TiVC2 in #123, using the TiNbC2 cell parameters by GGA-PBE -> (ρλ)_ab 11.22 10⁻¹⁶ Ω m², c-axis resistivity scaling figure of merit (ρ_0λ) 8.646 10⁻¹⁶ Ω m²
Ba2Al4AsP3 in #4, uniaxial strain ∥ [100]: -0.5% by HSE (remark: doubtful: it includes the strain energy of another functional's geometry) -> E(ε) − E(0) -0.253 meV per atom